Calculated properties

aqueous [Al(C3H3O4)(H2O)4]²⁺, octahedral, singlet, ligand bound by 2 carboxyl O, protonated at carboxyl O; ligand, in any protonation state: malonate by ωB97M-V/SMD//B3LYP-D4 with no outer waters -> net atomic charge of aluminum from intrinsic atomic orbitals 1.53 e, intrinsic atomic orbital charge on the malonate ligand -0.44 e, average H2O ligand charge (IAO) 0.23 e, intrinsic atomic orbital (IAO) charge of the most positive hydrogen 0.460 e
aqueous-phase [Al(C6H4NO2)(H2O)4]2+, octahedral, singlet, ligand bound by 1 carboxyl O and 1 ring N; ligand, in any protonation state: picolinate by ωB97M-V/SMD//B3LYP-D4 with no outer waters -> net atomic charge of aluminum from intrinsic atomic orbitals 1.52 e, intrinsic atomic orbital charge on the picolinate ligand -0.43 e, average H2O ligand charge (IAO) 0.23 e, intrinsic atomic orbital (IAO) charge of the most positive hydrogen 0.460 e
aqueous species Al(H2P2O7)(H2O)5⁺, octahedral, singlet, ligand bound by 1 phosphoryl O, protonated at phosphoryl O ×2; ligand, in any protonation state: pyrophosphate by ωB97M-V/SMD//B3LYP-D4 with no outer waters -> net atomic charge of aluminum from intrinsic atomic orbitals 1.52 e, IAO charge on the H2P2O7 ligand -1.45 e, average H2O ligand charge (IAO) 0.19 e, intrinsic atomic orbital (IAO) charge of the most positive hydrogen 0.458 e
aqueous-phase [Al(NO2)(H2O)5]2+, octahedral, singlet, ligand bound by 1 O; ligand, in any protonation state: nitrite by ωB97M-V/SMD//B3LYP-D4 with no outer waters -> net atomic charge of aluminum from intrinsic atomic orbitals 1.53 e, IAO charge on the NO2 ligand -0.64 e, average H2O ligand charge (IAO) 0.22 e, intrinsic atomic orbital (IAO) charge of the most positive hydrogen 0.461 e